Computed values

We ran r²SCAN+rVV10 on the reaction Mo(MeCp)(CO)2(NO) → Mo(MeCp)(CO)(NO)* + CO (Mo(MeCp)(CO)2(NO) = dicarbonyl(methylcyclopentadienyl)(nitrosyl)molybdenum) at a full inhibitor layer of acetic acid (bound by AcOH + OH* → C2H3O2* + H2O; 3.4 per nm²), less one molecule per cell, on amorphous SiO2 with 4.1 OH per nm² (1.45 nm² cell) (remark: an unconfirmed saddle; one patch of a glass that a learned potential made; the slab has a lower form) and found that its Mo–O distance of the forming or breaking bond in the activated complex is 2.68 Å and its Mo–C distance of the forming or breaking bond in the activated complex is 2.72 Å. When the reaction O-[C3H9Si]* + ZrCp(NMe2)3 → O-Zr(C5H5)(NMe2)2* + [C3H9Si]NMe2 (ZrCp(NMe2)3 = (cyclopentadienyl)tris(dimethylamido)zirconium) at a full inhibitor layer of (dimethylamino)trimethylsilane (bound by SiMe3(NMe2) + H* → SiC3H9* + C2H7N; 2.5 per nm²) on a-HfO2 slab with 6.7 surface OH per nm² (lateral cell area: 1.19 nm²) is calculated with ωB97M-V//r²SCAN+rVV10 (remark: not checked against measurements; a spectator ligand has slipped on or left its metal; one patch of a glass that a learned potential made), the adsorbed-product state energy with respect to the isolated reactants is 0.67 eV. When the reaction 2 SiC4H11O3* → SiC4H12O3* + C4H9 + SiHO3* at a full inhibitor layer of butyltrihydroxysilane (bound by Si(nBu)(OH)3 → SiC4H11O3* + ½ H2; 5.6 per nm²) on clean (100) surface of TiN (lateral cell area: 1.78 nm²) is calculated with transition-state theory on r²SCAN+rVV10 (remark: this method missed its lab check on layers' densities and losses; other bonds change too; with estimated vibrations), the forward Arrhenius activation energy at 250 °C is 3.23 eV, the log₁₀(Af/s⁻¹) at 250 °C is 13.7, the log10 of the forward rate constant in s⁻¹ at 250 °C is -17.4 and the log10 of the forward rate per site in s⁻¹ at 250 °C, ignoring the reverse reaction is -17.4. We ran r²SCAN+rVV10 on dicarbonyl(methylcyclopentadienyl)(nitrosyl)molybdenum adsorbed on a full inhibitor layer of butanethiol (bound by BuSH → C4H9S* + ½ H2; 6.1 per nm²) on clean (110) surface of tungsten (lateral cell area: 1.48 nm²) (remark: not checked against measurements) and found that its molecular E_ads, negative for exothermic adsorption is -0.43 eV. We ran transition-state theory on optB88-vdW//r²SCAN+rVV10 on the reaction C5H14NSi* → CH2* + C4H12NSi* at a full inhibitor layer of (dimethylamino)trimethylsilane (bound by SiMe3(NMe2) → SiC5H14N* + ½ H2; 1.9 per nm²) on clean (0001) surface of ruthenium (lateral cell area: 1.57 nm²) (remark: r2SCAN+rVV10 missed its lab check on layers' densities and losses; a lower path may exist; with estimated vibrations) and found that its forward Arrhenius activation energy at 250 °C is 0.29 eV, its log10 of the forward rate constant in s⁻¹ at 250 °C is 10.1 and its log10 of the forward rate per site in s⁻¹ at 250 °C, ignoring the reverse reaction is 10.1. When the reaction SiMe2Cl2 → SiC2H6Cl* + Cl* (SiMe2Cl2 = dichlorodimethylsilane) on bare Cu(111) (0.88 nm² cell) is calculated with rev-vdW-DF2//r²SCAN+rVV10 (remark: r2SCAN+rVV10 missed its lab check on barriers), the activation barrier relative to the adsorbed state is 0.90 eV and the ΔE‡ relative to the separated reactants is 0.51 eV.